Compound & Space group & Functional & Result \\
\hline
HfZrAg6 & Pmm2 & r²SCAN & CIE 1976 lightness 78; redness (a*) -1; CIELAB b* 7; chroma C* 7 \\
BaSnTe$_{2}$ & P2$_{1}$/c, No. 14 & r2SCAN+rVV10 & hole effective mass at 3° from the c axis 0.42 m0; hole mass m$_{h}$ (⊥ to that direction) 2.4 m0 \\